[DFT-LDA] Al3As2Sb (P3m1, #156): orientationally averaged effective hole mass (harmonic average) = 0.235 mₑ, G_VRH = 38.39 GPa, Young's modulus (Voigt–Reuss–Hill average) = 96.62 GPa, elastic stiffness coefficient c11 = 124.2 GPa, elastic stiffness coefficient c12 = 40.49 GPa
[GGA-PBEsol] Hf3ZrO8 (I-42m, #121), +1% axial strain in the [001] direction (remark: doubtful): orientationally averaged effective hole mass (harmonic average) = 1.196 mₑ
[SCAN] SnCSi2O8 (C2, #5), (001) biaxial strain, ε = -0.75% (remark: doubtful): orientationally averaged effective hole mass (harmonic average) = 3.572 mₑ
[GLLB-SC] In2GaP3 (Imm2, #44), uniaxial [100] strain of +1.5%, laterally clamped: orientationally averaged effective hole mass (harmonic average) = 0.211 mₑ
[r²SCAN] GaAlB2N4 (P3m1, #156): orientationally averaged effective hole mass (harmonic average) = 0.789 mₑ
[LAK] B2PN, sheet, -0.8% uniaxial strain along the shortest lattice vector: orientationally averaged effective hole mass (harmonic average) = 0.296 mₑ
[rev-vdW-DF2] CdSn3O4 (P4mm, #99), at the lattice parameters of MgSn3O4 (remark: doubtful: the gap is so narrow that the bands may be inverted): orientationally averaged effective hole mass (harmonic average) = 0.746 mₑ
[DFT-LDA] MgLa2O4 (I4/mmm, #139): orientationally averaged effective hole mass (harmonic average) = 1.913 mₑ
[r²SCAN] Hf2N2O (P-3m1): orientationally averaged effective hole mass (harmonic average) = 0.354 mₑ
[GGA-PBE] BaLi2SnSe4 (I-42m, #121): orientationally averaged effective hole mass (harmonic average) = 0.757 mₑ
[GGA-PBE] K6ZnTe4 (P6_3mc, #186), (0001) biaxial strain, ε = +1%: orientationally averaged effective hole mass (harmonic average) = 0.743 mₑ, strain-induced change in total energy = 0.654 meV atom⁻¹, mean in-plane stress σ_∥ (positive = tensile) = 0.275 GPa
[WC] PbSrTi2O6 (P4/mmm), at 20 GPa: orientationally averaged effective hole mass (harmonic average) = 0.456 mₑ
[AM05] alpha-Ga2O3, +1% axial strain in the [0001] direction: orientationally averaged effective hole mass (harmonic average) = 1.326 mₑ
[r²SCAN] YNbO4 (P2_1/c, #14), (100) biaxial strain, ε = -1.5%: orientationally averaged effective hole mass (harmonic average) = 3.129 mₑ
[r2SCAN+rVV10] Li2SbBiO6 (R3, #146) (remark: doubtful): orientationally averaged effective hole mass (harmonic average) = 4.244 mₑ
[GGA-PBE] CdZn3Se3Te (Pmm2, #25), shear strain of +1.8% between the [010] and [100] directions: orientationally averaged effective hole mass (harmonic average) = 0.193 mₑ, strain-induced change in total energy = 0.377 meV atom⁻¹, tangential stress = 0.255 GPa
[mBJ] Sr2GaTaO6 (I4/m, #87), (001) biaxial strain, ε = -1% (remark: doubtful): orientationally averaged effective hole mass (harmonic average) = 1.727 mₑ
[GLLB-SC] WMo3S6Se2 (Cm, #8), (100) biaxial strain, ε = +4.5%: orientationally averaged effective hole mass (harmonic average) = 0.684 mₑ
[GGA-PBE] CuNbO3 (R-3c), -1% uniaxial strain along [11-20] (remark: doubtful: the gap is so narrow that the bands may be inverted): orientationally averaged effective hole mass (harmonic average) = 2.525 mₑ
[GGA-PBEsol] Cd5Se4Te (I-4m2): orientationally averaged effective hole mass (harmonic average) = 0.120 mₑ
[GGA-PBEsol] InSe, sheet, +1.5% in-plane biaxial strain: orientationally averaged effective hole mass (harmonic average) = 3.896 mₑ, strain-induced change in total energy = 3.379 meV atom⁻¹, mean in-plane stress (σ_xx + σ_yy)/2 (negative in compression) = 1.011 N/m
[GLLB-SC] Cu4ICl3 (P-43m): orientationally averaged effective hole mass (harmonic average) = 0.774 mₑ
[DFT-LDA] VOF3 (P21/c): orientationally averaged effective hole mass (harmonic average) = 6.189 mₑ
[rSCAN] Ge2Bi2Te5 (R3m, #160), (0001) biaxial strain, ε = +2.25%: orientationally averaged effective hole mass (harmonic average) = 0.392 mₑ
[GGA-PBEsol] GaTe, sheet: orientationally averaged effective hole mass (harmonic average) = 2.221 mₑ, mean in-plane stiffness (2D Young's modulus) = 58.76 N/m
[GGA-PBEsol] Cd3Zn5S8 (P3m1): orientationally averaged effective hole mass (harmonic average) = 0.542 mₑ
[GGA-PBE] wurtzite ZnSe (P63mc), -1.5% biaxial strain in the (0001) plane: orientationally averaged effective hole mass (harmonic average) = 0.258 mₑ, strain-induced change in total energy = 4.663 meV atom⁻¹, mean in-plane stress σ_∥ (positive = tensile) = -1.949 GPa [lab value: unstrained ZnSe (zincblende, F-43m): hole mass = 0.6 m_e (300 K)]
[SCAN] MgAl2HfO6 (R32, #155): orientationally averaged effective hole mass (harmonic average) = 0.828 mₑ
[r²SCAN] HfZr2TiO8 (I-42m, #121), uniaxial [001] strain of +1.6%, laterally clamped: orientationally averaged effective hole mass (harmonic average) = 1.753 mₑ
[AM05] Pb2HfSnO6 (I4mm, #107), at 6 GPa: orientationally averaged effective hole mass (harmonic average) = 0.589 mₑ
[rev-vdW-DF2] beta-SiBr4: orientationally averaged effective hole mass (harmonic average) = 2.682 mₑ
[GGA-PBEsol] Cu2InScO4 (P-3m1) (remark: doubtful): orientationally averaged effective hole mass (harmonic average) = 2.162 mₑ